Simulation summary

Compound  Symmetry  Case  Theory  Remark  Vacuum work function [eV]
(010) Au3Ag4 surface  Immm, #71  4.1 Å film  hybrid DFT (HSE06)  doubtful  4.6
ScPt2Si  Cmcm  (110) surface, 6.9 Å film  DFT (PBEsol)  -  5.1